Simulation summary

## hydroxylated monoclinic HfO2(-111) slab carrying 2.3 bridging and 2.3 terminal OH groups per square nanometer, band of the bend of OH bonded to Mo (mixed with the Hf-O stretch of O bonded to Hf and Mo; one mode per cell) at the reacting site after the step O-MoO2Cl* + H2O → O-MoO2(OH)* + HCl (earlier: MoO2Cl2 binds at O-H and loses Cl as HCl), computational cell 1.3 nm² in area
PBEsol results
remark: not checked against measurements; the product may have lower forms
IR band intensity per simulation cell (electric field along the surface normal): 100 km/mol